With r²SCAN+rVV10, we obtain for the band of the Al-N stretch of NH2 bonded to Al and Hf (one mode per cell) at the reacting site after the step N-H* + Hf(NMe2)4 → N-Hf(NMe2)3* + HNMe2 on AlN(10-10), with one NH2 on each top Al and one H on each top N (0.9 nm² cell) (remark: noisy force constants; the product may have lower forms) a Cartesian force constant between the bond's two atoms (along the bond) of 11.9 eV/Å².